Simulation summary

[DFT (PBEsol)] Li2NbVSe4 (lithium niobium vanadium selenide) in No. 187, (11-20) facet, film thickness 5.1 Å: workfunction = 4.63 eV